A (010) slab of Sn$_{4}$C$_{2}$O$_{12}$P$_{2}$ (P2$_{1}$/c, No. 14) (terminated by O (out of CO) over Sn, O (out of SnO), O, P, O, Sn (out of SnO), C (out of CO), 4 O, CO, Sn, SnO, O, O, P, P, O, O, SnO, Sn, CO and 4 O) was studied in r²SCAN, where its tensile surface stress averaged over directions equals -0.1 N/m.
Within r²SCAN, a (10$\bar{1}$0) slab of calcium silver phosphide (CaAgP) (P$\bar{6}$2m, No. 189) (terminated by a half layer of CaAgP over Ag) is found to have a tensile surface stress averaged over directions of 0.1 N/m.
Within r²SCAN, a (110) slab of protactinium nitride (PaN) (Fm$\bar{3}$m, No. 225) (terminated by PaN over PaN) is found to have a tensile surface stress averaged over directions of 2.9 N/m.
The (011) surface of ZnMnScS4 (Imma) (ending in half a plane of Mn over Zn) was studied in r²SCAN, where its tensile surface stress averaged over directions equals -0.4 N/m.
The (0001) surface of BaSrZn2Sn2 (P-3m1) (ending in half a plane of Sr over ZnSn) was studied in r²SCAN, where its tensile surface stress averaged over directions equals -0.4 N/m.
Within r²SCAN, a (100) slab of cerium rhodium silicide (CeRhSi$_{3}$) (I4mm, No. 107) (terminated by CeRhSi$_{3}$ over CeRhSi$_{3}$) is found to have a tensile surface stress averaged over directions of 1.9 N/m.
A (100) slab of iron aluminum silicide (Fe$_{3}$AlSi$_{2}$) (P4/mmm, No. 123) (terminated by a half layer of Fe over AlSi$_{2}$) was studied in r²SCAN, where its tensile surface stress averaged over directions equals 1.1 N/m.
Within r2SCAN+rVV10, the (100) surface of HgSnS (P21/m) (ending in Hg over Sn) is found to have a tensile surface stress averaged over directions of 0.5 N/m.
A (001) slab of niobium palladium silicide (NbPdSi) (Pnma, No. 62) (terminated by Nb over Si) was studied in r²SCAN, where its tensile surface stress averaged over directions equals 2.7 N/m.
Within r2SCAN+rVV10, a (10$\bar{1}$10) slab of bismuth tin telluride (Bi$_{2}$SnTe$_{4}$) (R$\bar{3}$m, No. 166) (terminated by Te over Bi) is found to have a tensile surface stress averaged over directions of 0.0 N/m.
Within r²SCAN, a (110) slab of nickel silicide (NiSi$_{2}$) (Cmce, No. 64) (terminated by Si over Ni) is found to have a tensile surface stress averaged over directions of 2.5 N/m.
A (010) slab of K$_{2}$GeAs$_{2}$ (Ibam, No. 72) (terminated by K over As) was studied in r2SCAN+rVV10, where its tensile surface stress averaged over directions equals 0.3 N/m.
Within r²SCAN, the (100) surface of ScTiFe4 (F-43m) (ending in half a plane of Sc over 2 Fe) is found to have a tensile surface stress averaged over directions of 1.7 N/m.
Within r²SCAN, a (001) slab of stannite SnMgCu$_{2}$S$_{4}$ (terminated by a half layer of Cu over 2 S) is found to have a tensile surface stress averaged over directions of -0.1 N/m.
A (110) slab of intermetallic HoMgSn (I4/mmm, No. 139) (terminated by a half layer of Mg over HoSn) was studied in r²SCAN, where its tensile surface stress averaged over directions equals 0.6 N/m.
Within r²SCAN, a (100) slab of CsNH$_{2}$SO$_{3}$ (P2$_{1}$/c, No. 14) (terminated by O over Cs) is found to have a tensile surface stress averaged over directions of 0.2 N/m.
The (001) surface of Nb5Ge (Cmmm) (ending in half a plane of Nb2Ge over 3 Nb) was studied in r²SCAN, where its tensile surface stress averaged over directions equals 2.8 N/m.
A (100) slab of intermetallic TaFeCoGa (F$\bar{4}$3m, No. 216) (terminated by a half layer of FeCo over TaGa) was studied in r²SCAN, where its tensile surface stress averaged over directions equals 3.8 N/m.
Within r²SCAN, a (10$\bar{1}$2) slab of intermetallic GdZnTl (P6$_{3}$/mmc, No. 194) (terminated by ZnTl over 2 Gd) is found to have a tensile surface stress averaged over directions of 0.6 N/m.
Within r²SCAN, a (001) slab of intermetallic BaInGa (C2/m, No. 12) (terminated by Ba over In) is found to have a tensile surface stress averaged over directions of 1.1 N/m.
Within r²SCAN, a (100) slab of tetragonal Mo$_{5}$Si$_{3}$ (I4/mcm, No. 140) (terminated by Mo over Si) is found to have a tensile surface stress averaged over directions of 2.5 N/m.
Within r2SCAN+rVV10, a (001) slab of stannite ZnCu$_{2}$GeTe$_{4}$ (terminated by a half layer of Cu over 2 Te) is found to have a tensile surface stress averaged over directions of 0.1 N/m.
The (001) surface of LaPd2O4 (I41/a) (ending in half a plane of La over 2 O) was studied in r²SCAN, where its tensile surface stress averaged over directions equals -0.4 N/m.
Within r²SCAN, a (100) slab of intermetallic Y$_{12}$Ni$_{6}$Sn (Im$\bar{3}$, No. 204) (terminated by Ni over 4 Y and Y$_{4}$Ni$_{4}$Sn) is found to have a tensile surface stress averaged over directions of 0.6 N/m.
Within r²SCAN, a (0001) slab of yttrium platinum arsenide (YPtAs) (P6$_{3}$/mmc, No. 194) (terminated by a half layer of Y over As) is found to have a tensile surface stress averaged over directions of -0.7 N/m.
Within r²SCAN, a (103) slab of strontium platinum germanide (Sr$_{2}$PtGe) (P2$_{1}$/m, No. 11) (terminated by Sr$_{2}$PtGe over Sr$_{2}$PtGe) is found to have a tensile surface stress averaged over directions of 1.0 N/m.
A (110) slab of C15 Co$_{2}$Nb (Fd$\bar{3}$m, No. 227) (terminated by a half layer of Co over NbCo) was studied in r²SCAN, where its tensile surface stress averaged over directions equals 1.9 N/m.
A (10$\bar{1}$0) slab of cobalt gallium germanide (Co$_{2}$Ga$_{2}$Ge) (P$\bar{3}$m1, No. 164) (terminated by a half layer of Ge over CoGa) was studied in r²SCAN, where its tensile surface stress averaged over directions equals 1.6 N/m.
Within r2SCAN+rVV10, the (01-12) surface of Sn3Te4 (R-3m) (ending in half a plane of Te over Sn, half a plane of Te and Sn) is found to have a tensile surface stress averaged over directions of 0.3 N/m.
Within r²SCAN, a (131) slab of yttrium hafnium nitride (Y$_{5}$HfN$_{6}$) (C2/m, No. 12) (terminated by N over Y$_{5}$HfN$_{4}$) is found to have a tensile surface stress averaged over directions of 2.6 N/m.
A (10$\bar{1}$4) slab of Sc$_{2}$GeS (R$\bar{3}$m, No. 166) (terminated by Sc$_{2}$GeS over Sc$_{2}$GeS) was studied in r²SCAN, where its tensile surface stress averaged over directions equals 1.8 N/m.
A (100) slab of A15 Cr$_{3}$Si (terminated by a half layer of Cr over Cr$_{2}$Si) was studied in r²SCAN, where its tensile surface stress averaged over directions equals -1.8 N/m.